At the DFT-PBEsol level, Cr3Sn in Pm-3n shows a density of states within about 0.4 eV of the Fermi energy of 0.958 states/eV per atom and a maximum zone-centre phonon frequency ω_max of the modelled cell of 299.8 cm-1.
According to DFT-HSE06, TaMo3 in Fm-3m has a density of states within about 0.4 eV of the Fermi energy of 0.405 states/eV per atom.
According to OFR2, MgTaPt2 in P4/mmm has a density of states within about 0.4 eV of the Fermi energy of 0.416 states/eV per atom.
At the DFT-r2SCAN level, Nb5Cr in Cmmm shows a density of states within about 0.4 eV of the Fermi energy of 1.203 states/eV per atom.
According to DFT-r2SCAN, ZrIr2Sn in Cmcm has a density of states within about 0.4 eV of the Fermi energy of 0.396 states/eV per atom.
According to DFT-r2SCAN, PtZnO2 in R-3m has a density of states within about 0.4 eV of the Fermi energy of 0.611 states/eV per atom.
According to HSEsol, SrPtSnSiGe in P4mm (2 + 2 superlattice) has a density of states within about 0.4 eV of the Fermi energy of 0.228 states/eV per atom.
According to vdW-DF, NbMoC2 in P63/mmc has a density of states within about 0.4 eV of the Fermi energy of 0.790 states/eV per atom.